Simulation summary

r2SCAN+D3(BJ) predicts that La2SnBr2 in R-3m (+1% biaxial strain in the (0001) plane) has a volume of 36 Å3/atom.
DFT (PBEsol) predicts that Fe1 Ga3 Ge2 Sc3 in No. 189 (-1% biaxial strain parallel to (10-10)) has a volume of 16 Å3/atom.